Simulation summary

[PET-OMat-S (machine-learned potential)] Ti2Bi [No. 139], under an applied pressure of 8 GPa: average volume per atom = 19 Å3/atom
[PET-OMat-S (machine-learned potential)] Pt8Cu [No. 139]: average volume per atom = 15 Å3/atom